First-principles data

When a neutral La-on-Mg antisite (site 2 of 2) in Mg2La [P63/mmc] (36-atom cell) is calculated with r2SCAN meta-GGA, the density of states within about 0.4 eV of the Fermi level is 0.986 states/eV per atom.